Computed values

Q: What does a mean-field microkinetic model on r²SCAN+rVV10//rev-vdW-DF2 (worse than guessing on published processes) give for ABC-type thermal Ir ALD on Ir(100) (A: Ir(acac)(CO)2, B: O3, C: H2) (doses: 10 Pa for 2 s then 100 Pa for 10 s then 100 Pa for 10 s, with 5 s purges, acac: acetylacetonate) (remark: this model missed its lab check; the model has no sink for the precursor's carbon, so any that stays limits growth; self-limited growth)?
A: The net Ir GPC at 100 °C is 1.9 atoms/nm², the net Ir GPC at 200 °C is 2.7 atoms/nm², the net Ir GPC at 300 °C is 2.5 atoms/nm² and the net Ir GPC at 400 °C is 2.3 atoms/nm².